{"formula": "SrPdAl3", "case": "(100)-oriented film, about 13 Å thick", "xc": "WC", "remark": "doubtful", "density of states within about 0.2 eV of the Fermi level [states/eV per atom]": 0.519}
{"formula": "Hf2Ta3Si4(100)", "sg": "P2_1/c", "case": "12.8 Å film", "xc": "HISS", "remark": "doubtful: the average over energy may be far from the value at the Fermi level itself, and can even change the other way", "density of states within about 0.2 eV of the Fermi level [states/eV per atom]": 0.303}
{"formula": "ScZrRh2", "sg": "Fm-3m", "case": "(110) surface, 4.6 Å film", "xc": "DFT (r2SCAN)", "density of states within about 0.2 eV of the Fermi level [states/eV per atom]": 0.708}
{"formula": "CoCu6Al", "sg": "R-3m", "case": "(11-20) surface, 4.0 Å film", "xc": "hybrid DFT (HSE06)", "density of states within about 0.2 eV of the Fermi level [states/eV per atom]": 0.300, "spin polarisation near the Fermi level [%]": -9.63, "largest spin moment on one atom [μB]": 1.934}
{"formula": "Ir3Se2Te4(100)", "sg": "C2/m", "case": "9.7 Å film", "xc": "N12", "density of states within about 0.2 eV of the Fermi level [states/eV per atom]": 0.559}
{"formula": "Fe2Ir3Zn(110)", "sg": "P4/mmm", "case": "7.6 Å film", "xc": "DFT (LDA)", "density of states within about 0.2 eV of the Fermi level [states/eV per atom]": 1.196, "spin polarisation near the Fermi level [%]": -5.76, "largest spin moment on one atom [μB]": 2.590}
{"formula": "V2S", "sg": "P4/nmm", "case": "free-standing 2D crystal, 2 layers", "xc": "DFT (LDA)", "density of states within about 0.2 eV of the Fermi level [states/eV per atom]": 0.772}
{"formula": "Nb8Pt", "sg": "I4/mmm", "xc": "HSEsol", "density of states within about 0.2 eV of the Fermi level [states/eV per atom]": 0.640}
{"formula": "VSCl", "sg": "C2/m", "xc": "optPBE-vdW", "density of states within about 0.2 eV of the Fermi level [states/eV per atom]": 0.649}
{"formula": "Fe2Pd6Cu(010)", "sg": "Fmmm", "case": "10.9 Å film", "xc": "DFT (r2SCAN)", "density of states within about 0.2 eV of the Fermi level [states/eV per atom]": 0.502, "spin polarisation near the Fermi level [%]": -46.80, "largest spin moment on one atom [μB]": 3.549}
{"formula": "NbW4S10", "sg": "Cm", "case": "sheet, 1 layer", "xc": "DFT (r2SCAN)", "density of states within about 0.2 eV of the Fermi level [states/eV per atom]": 0.236}
{"formula": "TaAsTe(001)", "sg": "Immm", "case": "12.9 Å film", "xc": "r2SCAN+SOC", "remark": "doubtful", "density of states within about 0.2 eV of the Fermi level [states/eV per atom]": 0.579}
{"formula": "Pd4Au4Bi(110)", "sg": "I4/mmm", "case": "12.3 Å film", "xc": "hybrid DFT (HSE06)", "density of states within about 0.2 eV of the Fermi level [states/eV per atom]": 0.289}
{"formula": "Fe8Sn", "sg": "I4/mmm", "xc": "DFT (r2SCAN)", "remark": "doubtful: it relaxed to a cell whose proportions differ from the given one's by over 8%", "density of states within about 0.2 eV of the Fermi level [states/eV per atom]": 0.674, "spin polarisation near the Fermi level [%]": -51.26, "largest spin moment on one atom [μB]": 2.866}
{"formula": "YNiGe2", "sg": "Cmcm", "case": "(001) surface, 8.3 Å film", "xc": "HSE03", "density of states within about 0.2 eV of the Fermi level [states/eV per atom]": 0.344}
{"formula": "LaRh2Si2N", "sg": "I4/mmm", "case": "(100) surface, 6.0 Å film", "xc": "hybrid DFT (HSE06)", "density of states within about 0.2 eV of the Fermi level [states/eV per atom]": 0.341}
{"formula": "Mg3RhAg2", "sg": "P4/mmm", "xc": "hybrid DFT (HSE06)", "density of states within about 0.2 eV of the Fermi level [states/eV per atom]": 0.242}
{"formula": "LaY4Ag", "sg": "P4/mmm", "xc": "hybrid DFT (HSE06)", "density of states within about 0.2 eV of the Fermi level [states/eV per atom]": 1.271}
{"formula": "Pd2Cu3Ga8", "sg": "Cmmm", "case": "(010) surface, 12.3 Å film", "xc": "DFT (r2SCAN)", "remark": "doubtful", "density of states within about 0.2 eV of the Fermi level [states/eV per atom]": 0.261}
{"formula": "Y3Cu4Si2", "sg": "C2/m", "xc": "hybrid DFT (HSE06)", "density of states within about 0.2 eV of the Fermi level [states/eV per atom]": 0.303}
{"formula": "CaPtAl(100)", "sg": "Pnma", "case": "14.2 Å film", "xc": "hybrid DFT (HSE06)", "density of states within about 0.2 eV of the Fermi level [states/eV per atom]": 0.473}
{"formula": "Hf3N", "sg": "P6322", "case": "(11-20) surface, 11.0 Å film", "xc": "DFT (r2SCAN)", "density of states within about 0.2 eV of the Fermi level [states/eV per atom]": 0.867}
{"formula": "Zr2Nb", "case": "(100)-oriented film, about 8 Å thick", "xc": "DFT (r2SCAN)", "density of states within about 0.2 eV of the Fermi level [states/eV per atom]": 1.292}
{"formula": "Pt4NiCu5", "sg": "C2/m", "xc": "optPBE-vdW", "density of states within about 0.2 eV of the Fermi level [states/eV per atom]": 0.914, "spin polarisation near the Fermi level [%]": -8.49, "largest spin moment on one atom [μB]": 0.198}
{"formula": "LaY4As5", "sg": "C2/m", "xc": "DFT (r2SCAN)", "density of states within about 0.2 eV of the Fermi level [states/eV per atom]": 0.070}
{"formula": "ZrAg4", "case": "(110)-oriented film, about 14 Å thick ({210} on the underlying cubic axes), with Cu for the outermost Ag", "xc": "DFT (r2SCAN)", "density of states within about 0.2 eV of the Fermi level [states/eV per atom]": 0.440}
{"formula": "YbZnPb", "sg": "P63mc", "case": "(10-10) surface, 8.1 Å film", "xc": "DFT (LDA)", "density of states within about 0.2 eV of the Fermi level [states/eV per atom]": 0.610}
{"formula": "MnNi3Ga(110)", "sg": "C2/c", "case": "7.8 Å film", "xc": "hybrid DFT (HSE06)", "density of states within about 0.2 eV of the Fermi level [states/eV per atom]": 0.300, "spin polarisation near the Fermi level [%]": -9.10, "largest spin moment on one atom [μB]": 4.136}
{"formula": "TiNb2CN2(110)", "sg": "I4/mmm", "case": "6.5 Å film", "xc": "EV93", "density of states within about 0.2 eV of the Fermi level [states/eV per atom]": 0.478}
{"formula": "YGe(100)", "sg": "Pnma", "case": "7.9 Å film", "xc": "optB86b-vdW", "density of states within about 0.2 eV of the Fermi level [states/eV per atom]": 0.777}
{"formula": "CaAu2GaGe", "sg": "P4/nmm", "xc": "WC", "density of states within about 0.2 eV of the Fermi level [states/eV per atom]": 0.395}
{"formula": "Sr3CaZn2", "sg": "P4/mmm", "case": "(110) surface, 8.2 Å film", "xc": "r2SCAN+SOC", "remark": "doubtful", "density of states within about 0.2 eV of the Fermi level [states/eV per atom]": 0.939}